Computed values

1. Ag2CuAsSe4 in I-4, (112) surface: r2SCAN+rVV10 specific surface energy 0.46 J m-2
2. rhombohedral lithium lanthanum arsenide Li6LaAs3 in No. 166, (0001) surface plane: r2SCAN specific surface energy 0.58 J m-2
3. cubic KTaSb2O6 in No. 205, (201) surface plane: r2SCAN specific surface energy 0.73 J m-2
4. tetragonal zinc gallium oxide Zn3Ga9O16 in No. 115, (101) surface plane: r2SCAN specific surface energy 0.87 J m-2
5. BeGeN2 in I-42d, (112) surface: r2SCAN+rVV10 (remark: may be polar) specific surface energy 3.40 J m-2
6. Hf2N2Te in Immm, (001) surface: r2SCAN (remark: may be polar) specific surface energy 1.45 J m-2
7. orthorhombic rubidium potassium palladium phosphide RbKPdP2 in No. 63, (150) surface plane: r2SCAN+rVV10 (remark: may be polar) specific surface energy 0.48 J m-2
8. Al3SiP2ON7 in Pm, (10-1) surface: r2SCAN specific surface energy 1.37 J m-2